DFT results

[LAK on r²SCAN geometries] glassy InGaZnO4, In atom (bonded to 5 O at 2.03 to 2.54 Å), non-defective cell, melt-quench realization 5 (remark: such values missed their lab check, which had only other elements; a learned potential made the glass): quadrupole coupling C_Q of ¹¹⁵In = 185 MHz